{"formula": "W6Mo(11-20) surface", "sg": "R-3, rhombohedral", "case": "6.0 Å thick film", "xc": "MS2", "electronic DOS in a window of about ±0.2 eV centered on the Fermi energy [states/eV per atom]": 1.044}
{"formula": "Hf2Pd(110) surface", "sg": "I4/mmm, tetragonal", "case": "9.2 Å thick film", "xc": "DFT (r2SCAN)", "electronic DOS in a window of about ±0.2 eV centered on the Fermi energy [states/eV per atom]": 0.706}
{"formula": "SnMoS2Se2", "sg": "Pm, monoclinic", "case": "two-dimensional (2D) nanosheet, thickness 1 layer", "xc": "DFT (PBE)", "electronic DOS in a window of about ±0.2 eV centered on the Fermi energy [states/eV per atom]": 0.363}
{"formula": "Ba2AgAuBi2(11-20) surface", "sg": "P-6m2, hexagonal", "case": "7.5 Å thick film", "xc": "DFT (PBE)", "remark": "doubtful", "electronic DOS in a window of about ±0.2 eV centered on the Fermi energy [states/eV per atom]": 0.178}
{"formula": "TiCoSi(001) surface", "sg": "Pnma, orthorhombic", "case": "10.2 Å thick film", "xc": "DFT (PBE)", "electronic DOS in a window of about ±0.2 eV centered on the Fermi energy [states/eV per atom]": 1.043}
{"formula": "Mo3Ge2Si4(001) surface", "sg": "C2/m, monoclinic", "case": "6.2 Å thick film", "xc": "DFT (PBE)", "electronic DOS in a window of about ±0.2 eV centered on the Fermi energy [states/eV per atom]": 0.659}
{"formula": "NiCu2Al", "sg": "P3m1", "case": "(11-20) surface, 8.0 Å film", "xc": "DFT (PBE)", "electronic DOS in a window of about ±0.2 eV centered on the Fermi energy [states/eV per atom]": 0.571}
{"formula": "NiB (nickel monoboride)", "case": "thin film exposing the (001) face, film thickness ~9 Å", "xc": "DFT (PBE)", "electronic DOS in a window of about ±0.2 eV centered on the Fermi energy [states/eV per atom]": 0.294}
{"formula": "PdNiSi", "sg": "P3m1", "xc": "DFT (LDA)", "electronic DOS in a window of about ±0.2 eV centered on the Fermi energy [states/eV per atom]": 0.500}
{"formula": "Ag3Sn", "case": "(100) film, about 7 Å thick, with Cu for the outermost Ag", "xc": "DFT (LDA)", "remark": "doubtful", "electronic DOS in a window of about ±0.2 eV centered on the Fermi energy [states/eV per atom]": 0.385}
{"formula": "TiP", "sg": "P63/mmc", "case": "(11-20) surface, 8.6 Å film", "xc": "DFT (PBEsol)", "electronic DOS in a window of about ±0.2 eV centered on the Fermi energy [states/eV per atom]": 0.687}
{"formula": "TaVRu2(110) surface", "sg": "P4/mmm, tetragonal", "case": "10.3 Å thick film", "xc": "rSCAN", "electronic DOS in a window of about ±0.2 eV centered on the Fermi energy [states/eV per atom]": 0.959}
{"formula": "CaMnBi2(100) surface", "sg": "P4/nmm, tetragonal", "case": "9.0 Å thick film", "xc": "DFT (PBE)", "remark": "not the ground state", "electronic DOS in a window of about ±0.2 eV centered on the Fermi energy [states/eV per atom]": 0.649, "spin polarization near the Fermi level [%]": 24.64, "largest single-site spin moment (m_max) [Bohr magnetons]": 3.206}
{"formula": "HfTaC2", "sg": "R-3m, rhombohedral", "xc": "r2SCAN+SOC", "electronic DOS in a window of about ±0.2 eV centered on the Fermi energy [states/eV per atom]": 0.269, "avg. Fermi velocity vF [10⁵ m/s]": 7.769}
{"formula": "RuIr(11-20) surface", "sg": "R-3m, rhombohedral", "case": "8.1 Å thick film", "xc": "DFT (r2SCAN)", "electronic DOS in a window of about ±0.2 eV centered on the Fermi energy [states/eV per atom]": 1.338}
{"formula": "CoGa3(100) surface", "sg": "P4_2/mnm, tetragonal", "case": "6.3 Å thick film", "xc": "DFT (LDA)", "electronic DOS in a window of about ±0.2 eV centered on the Fermi energy [states/eV per atom]": 0.810}